Simulation summary

Crystal, Space group, Theory, Modulus of rigidity [GPa], Young modulus [GPa]
Ti2O2N, Immm, r2SCAN, 114, 295
Zr₅NbN₅H₂, "R3m, rhombohedral", r2SCAN, 119, 306
Tl5V3O12, C2/c, r2SCAN+U, 23, 60
Cs₃Cu₅O₄, "P2₁/c, monoclinic", r2SCAN+U, 8, 22
Cu₂Ga₃AsSe₂S₂, "I4̄m2, tetragonal", r2SCAN, 37, 96
Mg₂Ta₃In₃Bi₇, "P4/nmm, tetragonal", r2SCAN, 11, 29
SrNiAl₄Si₂, "R3̄m, rhombohedral", r2SCAN, 41, 105
Cs₂Cd₅SnSe₈, "C2/c, monoclinic", r2SCAN, 11, 28